At the r2SCAN meta-GGA level, Fe2Pt (I4_1/amd, #141) (remark: elastically unstable) shows a ρ_calc of 12.7 g/cm³.
At the r2SCAN+rVV10 level, Ba2Au3ZnBi4 (P-4m2, #115) shows a ρ_calc of 10.3 g/cm³.
According to r2SCAN+U, MnTi5(PO4)6 (P1) has a ρ_calc of 3.23 g/cm³.
According to r2SCAN meta-GGA, Y5Pt3 (P6_3/mcm, #193) has a ρ_calc of 8.94 g/cm³.
According to r2SCAN meta-GGA, La5Co2Al3 (Cmcm, #63) (remark: elastically unstable) has a ρ_calc of 5.82 g/cm³.
At the r2SCAN+U level, La2AlCrO6 (C2/m, #12) shows a ρ_calc of 6.63 g/cm³.
At the r2SCAN+rVV10 level, Ba4PdAu (C2/c, #15) shows a ρ_calc of 5.13 g/cm³.
According to r2SCAN+rVV10, Ba2GeTe3 (C2/c, #15) has a ρ_calc of 5.22 g/cm³.
According to r2SCAN meta-GGA, SrZn2F7 (Cmmm, #65) (remark: elastically unstable) has a ρ_calc of 4.75 g/cm³.
At the r2SCAN meta-GGA level, La2Pt4Ge3Bi (P-4m2, #115) shows a ρ_calc of 11.8 g/cm³.
According to r2SCAN meta-GGA, Cu2Au3Ge (P4/mmm, #123) (remark: elastically unstable) has a ρ_calc of 13.9 g/cm³.
According to r2SCAN meta-GGA, ZrFe2Al5 (Cmme, #67) has a ρ_calc of 4.70 g/cm³.
At the r2SCAN+rVV10 level, Ca5Sb3O (I4/mcm, #140) (remark: elastically unstable) shows a ρ_calc of 4.01 g/cm³.
According to r2SCAN meta-GGA, ordered Hf0.5Ti0.5O2 (I-4m2, #119) has a ρ_calc of 6.33 g/cm³. Measurements on Hf0.5Ti0.5O2 (Pbcn) find a density of 7.21 g/cm³.
At the r2SCAN+rVV10 level, Ba2OSe (Cmc2_1, #36) shows a ρ_calc of 4.83 g/cm³.
According to r2SCAN meta-GGA, La2MgAu3Sn4 (P-4m2) has a ρ_calc of 9.20 g/cm³.
According to r2SCAN meta-GGA, ScZn8 (I4/mmm, #139) (remark: elastically unstable) has a ρ_calc of 6.96 g/cm³.
At the r2SCAN+rVV10 level, Ba2PdAu3Bi4 (P-4m2, #115) shows a ρ_calc of 10.7 g/cm³.
At the r2SCAN+U level, BiV5O10 (P1, #1) shows a ρ_calc of 5.67 g/cm³.
According to r2SCAN+rVV10, AgNb4P2S20 (C2/c, #15) has a ρ_calc of 3.26 g/cm³.
According to r2SCAN meta-GGA, CaCo4P2 (P42/mnm) has a ρ_calc of 6.34 g/cm³.
At the r2SCAN meta-GGA level, SrRhO2 (Cmcm, #63) (remark: elastically unstable) shows a ρ_calc of 6.11 g/cm³.
At the r2SCAN meta-GGA level, ZrZnSb2 (Amm2, #38) (remark: elastically unstable) shows a ρ_calc of 7.39 g/cm³.
At the r2SCAN meta-GGA level, Zn3(VO)2(PO4)4 (Fmm2, #42) shows a ρ_calc of 3.39 g/cm³.
According to r2SCAN+rVV10, ordered AuIn0.5Ga0.5Te2 (I-42m, #121) has a ρ_calc of 7.25 g/cm³.
At the r2SCAN+U+rVV10 level, Na2Co(H2P2O7)2·4H2O (P2_1/m, #11) shows a ρ_calc of 2.36 g/cm³.
At the r2SCAN+U level, LaTi2O5 (Pmmn) shows a ρ_calc of 4.84 g/cm³.
At the r2SCAN meta-GGA level, CaPd2F6 (C2/c, #15) shows a ρ_calc of 4.44 g/cm³.
At the r2SCAN meta-GGA level, BaLaScO4 (I4mm, #107) shows a ρ_calc of 5.96 g/cm³.
According to r2SCAN+rVV10, potassium tetrachlorozincate (Pnma, #62) has a ρ_calc of 2.47 g/cm³.
At the r2SCAN+rVV10 level, CdC6O4Cl2·3H2O (C2/c, #15) shows a ρ_calc of 2.59 g/cm³.
At the r2SCAN meta-GGA level, Sr2Pd3PtAs4 (P-4m2, #115) shows a ρ_calc of 8.21 g/cm³.